DFT results

1. Cm(NO3)(OH)2 (space group P2_1): r²SCAN+rVV10 average electron effective mass 9.90 m_e
2. Na2LaYTe4 (space group P2/m): r²SCAN+rVV10 mh at 3° to [100] 0.67 m_e, effective hole mass parallel to b 0.77 m_e, mh* (3° from c*) 1.2 m_e
3. Sc4Ru2Sn5 (space group P2/m): r²SCAN volume per atom 21.3 Å³ per atom
4. CsAuI2Br2 (space group P2_1/c): r²SCAN Eg (r2SCAN, no SOC) 1.12 eV
5. BaMgAg3 (space group P6_3/mmc): r²SCAN intraband plasma frequency 4.63 eV, root mean square (RMS) electron velocity on the Fermi surface 6.80 ×10⁵ m/s, ρ0λ product 16.7 ×10⁻¹⁶ Ω m², ħω_p,min 4.36 eV, Drude plasma energy (maximum over directions) 4.77 eV, ρ0λ along the best axis 15.4 ×10⁻¹⁶ Ω m²
6. LaPSe (space group Pnma): HSE calculated minimum direct energy gap 1.25 eV, bandgap calculated with spin–orbit coupling (SOC) 0.94 eV
7. Ba2CaIn2Bi4 (space group C2/m): r²SCAN+rVV10 partial DOS of Ba 5d states at EF per eV and Ba atom 0.13, partial DOS of Ca 3d states at EF per eV and Ca atom 0.11, partial DOS of In 5s states at EF per eV and In atom 0.14, partial DOS of In 5p states at EF per eV and In atom 0.10, partial DOS of Bi 6s states at EF per eV and Bi atom 0.017, partial DOS of Bi 6p states at EF per eV and Bi atom 0.21
8. NaScB2O5 (space group P2_1/c): r²SCAN shortest B–O distance 1.34 angstrom, shortest Sc–O distance 2.03 angstrom, shortest Na–O distance 2.33 angstrom